Computed values

film of monoclinic Pd₅B₂(100) on tetragonal La₂Pd₂O₅(110) / r2SCAN+rVV10 (remark: this method failed a lab check: work of separation) / work per unit area to separate the interface into two free surfaces: 2.16 J m-2